Calculated properties

LAK run on tetragonal LaZrSi in P4/nmm finished: energy of formation = -0.6 eV/atom